Q: What does PBEsol on HSE06 geometries give for S on N's site next to a vacancy of Ga in wurtzite GaN (P63mc) (charge +1, spin 3/2, about C3v symmetry, nucleus: Ga with 4 N at 1.94 to 1.95 Å, 3.49 Å from the atom with the most spin, mean of 3 alike) (remark: the ground state is unsure; the isotropic part lacks core polarization)?
A: The ⁶⁹Ga isotropic hyperfine coupling is -3.81 MHz and the ⁶⁹Ga anisotropic hyperfine parameter b (A∥ = a + 2b) is 0.22 MHz.